Simulation summary

compound & symmetry & theory & remark & energy relative to the composition-weighted average of KCO and RbCO in their I4/mmm forms [meV per atom] \\
\hline
KRbC$_{2}$O$_{2}$ & Cmcm & HSE12 & doubtful: it includes the strain energy of another functional's geometry & 5.457 \\